DFT results

W3S5Se, free-standing 2D crystal, uniaxial ε = +2.25% along the shortest lattice translation by BLYP (remark: doubtful) → ionisation energy 5.21 eV
TiZrS2Se2, free-standing 2D crystal by r2SCAN → ionisation energy 5.85 eV